formula & case & method & remark & result \\
\hline
rearranged form of bare C54-TiSi2(001), after adsorbing 15.3 Cl per nm² & removal of one surface atom as SiCl4(g), surface area of 1.57 nm² per cell & r2SCAN+rVV10 & not checked against measurements; a rebuilt layer, which a real surface needn't reach; an upper bound & E$_{rem}$, lowest value among the sites found, any ligands sourced from the surface 0.64 eV \\
a-In-Ga-O (cation ratio In:Ga = 1:1) & In atom (with a share of the trapped electrons; neighbours O at 2.10, 2.10 and 2.20 Å; nearest metal Ga at 2.60 Å; 2.92 Å from the defect) at interstitial H (charge -1; as a hydroxyl; nearest metals Ga at 2.5 Å, In at 2.6 Å, In at 2.8 Å, In at 2.9 Å and In at 3.0 Å) & LAK on r2SCAN geometries & such values missed their lab check, which had only other elements; a learned potential made the glass; metals trap two of the electrons, and in HSE06 such forms are almost never as stable as charge +1; includes a lasting rearrangement of the glass & nuclear quadrupole interaction constant C_Q(¹¹⁵In) 318 MHz; asymmetry parameter of the nuclear quadrupole interaction 0.66 \\
amorphous Si$_{3}$N$_{4}$ film surface with NH$_{2}$ and NH site densities of 4.3 and 4.3 nm⁻², respectively & reaction N-H* + Ru(EtCp)2 → N-Ru(EtCp)* + EtCpH (Ru(EtCp)2 = bis(ethylcyclopentadienyl)ruthenium) at a full inhibitor layer of butyltrihydroxysilane (bound by Si(nBu)(OH)3 + NH2* → SiC4H11O3* + NH3; 3.4 per nm²), less one molecule per cell,, A = 1.16 nm², P = 10 Pa & transition-state theory on optB88-vdW//r2SCAN+rVV10 & not checked against measurements; an unconfirmed saddle; its edge-sharing tetrahedra may be unusually reactive; one patch of a glass that a learned potential made; the reference layer relaxed to a lower form; the slab has a lower form; with estimated vibrations & lg(k/s⁻¹) for the reaction starting from the adsorbed state, 250 °C -20.3 \\
gas-phase dissociation SnH3(SMe) → SnH2(SMe) + H & - & B2GP-PLYP-D3(BJ)//ωB97X-D3(BJ) & not checked against measurements & BDE at 0 K 3.00 eV \\